DFT results

CoGaRhO4 [P4122] was studied in DFT-HSE06, where its calculated smallest direct gap equals 3.59 eV.